Computed values

With r2SCAN+rVV10, we obtain for LaCrTe₃ (Pnma, #62) an electrons per atom (filled shells, La 5d) of 1.9, an electrons per atom (filled shells, La 4f) of 0.2, a band centre from the valence band top (filled shells, La 4f) of -2.09 eV, an electrons per atom (filled shells, Cr 3d) of 4.8, a band centre from the valence band top (filled shells, Cr 3d) of -2.60 eV and an electrons per atom (filled shells, Te 5s) of 1.7.